PBEsol+SOC predicts that Co3Ga in Pm-3m (+2% biaxial strain in the (001) plane) has a density of states within about 0.2 eV of the Fermi level of 1.575 states/eV per atom, a largest spin moment on one atom of 1.465 μB and a largest orbital moment on one atom, in size of 0.112 μB. r²SCAN gives Ba2Pd4AuBi3 in P-4m2, tetragonal a density of states within about 0.2 eV of the Fermi level of 0.470 states/eV per atom. r²SCAN predicts that ZrAgPb in I4/mmm, tetragonal has a density of states within about 0.2 eV of the Fermi level of 0.322 states/eV per atom. r²SCAN gives Ag5Al2 in I4/mmm, tetragonal (under 7.5 GPa) a density of states within about 0.2 eV of the Fermi level of 0.212 states/eV per atom. GGA-PBEsol predicts that rock-salt SnP has a density of states within about 0.2 eV of the Fermi level of 0.319 states/eV per atom and a mean Fermi velocity of 13.96 10⁵ m/s. GGA-PBEsol gives U2PtC2 in I4/mmm, tetragonal a density of states within about 0.2 eV of the Fermi level of 1.770 states/eV per atom, a spin polarisation near the Fermi level of 65.64 % and a largest spin moment on one atom of 0.865 μB. GGA-PBEsol gives Ti3SbO2 in P-3m1, trigonal a density of states within about 0.2 eV of the Fermi level of 0.835 states/eV per atom. GGA-PBEsol gives CoNi7 in I4/mmm a density of states within about 0.2 eV of the Fermi level of 1.454 states/eV per atom, a spin polarisation near the Fermi level of -77.81 %, a largest spin moment on one atom of 1.720 μB, a magnetocrystalline anisotropy per volume (positive for an easy axis) of -0.102 MJ/m³ and an orbital moment of the most magnetic element of 0.084 μB. r²SCAN gives Pd2AgAuZn in Cmcm, orthorhombic a density of states within about 0.2 eV of the Fermi level of 0.268 states/eV per atom. GGA-PBEsol gives LaTa2Ge2 in I4/mmm, tetragonal ((100)-plane biaxial strain: -1.5%) a density of states within about 0.2 eV of the Fermi level of 0.341 states/eV per atom, an energy relative to the unstrained cell of 3.876 meV/atom and a mean in-plane stress, positive in tension of -1.948 GPa. GGA-PBEsol predicts that SrCuSn2Ge in I4mm, tetragonal has a density of states within about 0.2 eV of the Fermi level of 0.263 states/eV per atom, a shear modulus (Hill average) of 23.61 GPa, a Young's modulus (Hill average) of 62.85 GPa, an elastic constant C11 of 79.84 GPa, an elastic constant C12 of 58.36 GPa and an elastic constant C13 of 45.98 GPa. r²SCAN gives PdAu in R-3m (-3% biaxial strain in the (11-20) plane) a density of states within about 0.2 eV of the Fermi level of 0.655 states/eV per atom, a mean Fermi velocity of 4.951 10⁵ m/s, an energy relative to the unstrained cell of 19.66 meV/atom and a mean in-plane stress, positive in tension of -6.209 GPa.